Q: What does PBE give for Co3AlFe2 [P-3m1]?
A: The mean density of states in a window of roughly ±0.4 eV centred on EF is 0.496 states/eV per atom, the spin polarization near the Fermi level is -20.33 %, the largest local spin magnetic moment μ_spin is 2.782 μB, the unscreened plasma energy averaged over polarisation directions is 5.219 eV, the in-plane Drude plasma frequency is 5.504 eV and the bare c-axis plasma frequency ωp,c is 4.594 eV.